First-principles data

| crystal | symmetry | functional | remark | total magnetic moment per atom [μ_B/atom] |
|---|---|---|---|---|
| indium hafnium zirconium sulfide InHf$_2$ZrS$_6$ | P$\bar{3}$1m | r2SCAN+rVV10 | - | 0.00 |
| Ca2ThMoO4(PO4)2 | I41/amd | r2SCAN | - | 0.00 |
| Ta5Si11 | C222 | r2SCAN | - | 0.00 |
| zinc beryllium telluride ZnBe$_4$Te$_5$ | I$\bar{4}$ | HSE06 | - | 0.00 |
| neodymium magnesium aluminum silicide NdMgAl$_{44}$Si$_{14}$ | P4/m | r2SCAN | 4f moments left out | 0.00 |
| Bi$_4$GaW$_4$Ta$_9$Cs | Pmmm | r2SCAN | - | 0.00 |
| Sr-Sn compound Sr$_2$Sn | Fm$\bar{3}$m | r2SCAN | - | 0.00 |
| mercury osmium oxide Hg$_2$OsO$_6$ | P4$_2$/mnm | r2SCAN | - | 0.00 |